DFT results

## PuIn3 in Pm-3m
DFT-PBEsol results
remark: not the ground state; doubtful
density of electronic states g(E) within roughly 0.2 eV on either side of the Fermi level: 2.394 states/eV per atom
spin polarisation of the electronic states near the Fermi level: 78.04 %
largest on-site spin moment: 5.258 Bohr magnetons

## rhombohedral Al4InN2P3 in No. 160, +1% (0001) biaxial strain
GW (G0W0@r2SCAN) results
computed min. direct gap: 0.981 eV

## PtSi4 in Ccce, at 2.5 GPa
DFT-HSE06 results
density of electronic states g(E) within roughly 0.2 eV on either side of the Fermi level: 0.054 states/eV per atom

## rhombohedral In3Mg2 in No. 166, -3% (11-20) biaxial strain
SevenNet-0 (machine-learned potential) results
volume per atom: 25 Å^3/atom